Simulation summary

Within LDA (VWN), ordered InSb₀.₅P₀.₅ in #115 is found to have a calculated band gap of 0.00 eV.
Within PBEsol+DMFT, RhZr₈ in #139 is found to have a calculated band gap of 0.00 eV.
Within PBEsol+D3(BJ), the (110) face of CaLi₂Br₄ in #12 (12.1-Å-thick slab) is found to have a calculated band gap of 4.33 eV.
Within PBEsol, a (11-20) film of Ga₂ZnPdSc₄ (around 9 Å thick, {110} surface in the parent cubic setting, substitutional In on the outermost Ga sites) is found to have a calculated band gap of 0.00 eV.
Within LDA, AlTe in Fm-3m is found to have a calculated band gap of 0.00 eV.
GaInPd₂Ca in #129 was studied in HSEsol, where its calculated band gap equals 0.00 eV.
Within HISS, the (100) face of FeLaBaO₄ in #107 (5.6-Å-thick slab) is found to have a calculated band gap of 2.81 eV.
Within PBEsol, SrAgTaS4 in P21/m is found to have a calculated band gap of 1.97 eV.